Q: What does ωB97M-V//r²SCAN+rVV10 give for the reaction Ge2H6(g) + H* → GeH3* + GeH4(g) (exchange with a surface group; the molecule's Ge atom gives one of its own H atoms to the leaving group, and takes the surface's) at a surface Si atom on H-covered Si0.75Ge0.25(001)-2×1, strained to the lattice of Si (−1.0%) (2.36 nm² cell) (remark: not checked against measurements; one random arrangement of the alloy; the saddle covers only part of the step)?
A: The surface reaction barrier from the adsorbed reactant, E_act is 1.83 eV, the TS energy vs. separated reactants is 1.33 eV, the energy barrier of the reverse surface reaction, from adsorbed products is 1.70 eV and the overall energy barrier including desorption (largest rise from any state to a later one) is 1.83 eV.

Q: What does PBEsol ΔSCF on r²SCAN+rVV10 geometries give for a surface Hf atom (bonded to 4 O and 2 F, and to O of the adsorbate; 3.4 Å below the adsorbate-free surface's top heavy atom) beside reacted MoO2Cl2 (split into ClMoO2 (on Hf and O) and Cl (on Hf)) on amorphous HfO2 with 6.7 F per nm² (coverage 0.84 per nm²) (remark: its lab check passed, but had no case like this; one small patch, and a learned potential made the glass; the surface is metastable, as it has a lower form; its calibration, in a metal, may not carry over; other products may be lower; less sure for a transition metal in a compound)?
A: The Hf 4f7/2 core-electron binding energy (CEBE) from the adsorbate-free substrate's vacuum level on a scale anchored to one measured line is 22.33 eV.